We ran r2SCAN ΔSCF on a Zn atom (neighbours O at 1.85, 1.85 and 2.13 Å; nearest metal In at 3.23 Å; 1.99 Å from the defect) at an O vacancy (charge +2; the missing O was bonded to 2 In and 1 Zn; nearest metals Zn at 2.0 Å, In at 2.0 Å, In at 2.6 Å, Ga at 3.1 Å and Ga at 3.2 Å) in InGaZnO₄ (amorphous, quench rate = 270 K/ps) (remark: not checked against measurements; a learned potential made the glass; without the cell's charged background, about 0.2 eV higher per unit of positive charge) and found that its Zn 2p chemical shift in binding energy, referenced to the average of all Zn sites in the defect-free film is 0.60 eV.